Computed values

Compound  Functional  Result
Si0.40625Ge0.59375/Si0.21875Ge0.78125 on Si0.75Ge0.25(001)  HSE06 + SOC  electron barrier from the first layer into the second 0.0741 eV; hole barrier from the first layer into the second -0.198 eV; calculated first layer's gap 0.834 eV; calculated second layer's gap 0.710 eV
Pnma LaAsTe(001) on Pm-3m CsCl(110), fit 2  r2SCAN+rVV10  work of separation 0.467 J/m²; shortest distance across 2.90 Å; interface dipole 1.41 eV